ordered Rb0.5Na0.25Li0.25Sr0.125Ca0.875I3 in P1 was studied in HSE06, where its calculated E_gap equals 4.98 eV.
Within r2SCAN, WCo2Be in Fm-3m is found to have an enthalpy of formation of -0.03 eV atom⁻¹.
La3ThN4 in Pm-3m was studied in r2SCAN, where its enthalpy of formation equals -1.60 eV atom⁻¹.
2H-NbSe2 in P63/mmc was studied in r2SCAN+rVV10 (remark: the magnetic order is undecided), where its net spin moment equals 0.29 μ_B/atom.
TmCuO2 in Pnnm was studied in r2SCAN, where its enthalpy of formation equals -2.53 eV atom⁻¹.
The (10-11) surface of Hf5Ge3Si in P63/mcm was studied in r2SCAN, where its surface energy γ equals 1.94 J m-2.
NaSi6N4 in P1 was studied in HSE06, where its calculated E_gap equals 1.22 eV.
Within r2SCAN, Ac2HfS5 in Pnma is found to have a theoretical density of 7.00 g cm⁻³, an energy relative to competing phases of -29 meV atom⁻¹ and a cohesive energy per atom of 5.81 eV atom⁻¹.
Li2CuAs in F-43m was studied in an optimally tuned hybrid (PBE-based, with a spin-orbit correction), where its calculated difference between the minimum direct gap and the fundamental gap with the optimally tuned hybrid functional equals 0.00 eV.
Within r2SCAN, Hf4PdAu in P4/mmm is found to have a net spin moment of 0.00 μ_B/atom.
Within r2SCAN, BaCd2WN4 in I-42m is found to have a V/N of 16.4 A^3/atom.
Ag2ZnSiO4 in Pc was studied in HSE06, where its calculated E_g (direct) equals 2.30 eV, its calculated electronic band gap E_g with SOC included equals 2.17 eV, its theoretical density equals 5.87 g cm⁻³ and its energy relative to competing phases equals 12 meV atom⁻¹.
Within r2SCAN, RaO2 in I4/mmm is found to have a dominant facet family's share of the equilibrium crystal shape (ECS) area of 61 % and a Wulff shape flatness of 1.3.
Within r2SCAN+D4, CuPt2Se6 in P-31m is found to have a net spin moment of 0.00 μ_B/atom.
Within PBEsol, Sc4Ir3Sn in P4/mmm is found to have an enthalpy of formation of -0.85 eV atom⁻¹.
Within r2SCAN+rVV10, BaSb2Te4 in Pnma is found to have a theoretical density of 5.97 g cm⁻³, an energy relative to competing phases of 26 meV atom⁻¹ and a cohesive energy per atom of 3.20 eV atom⁻¹.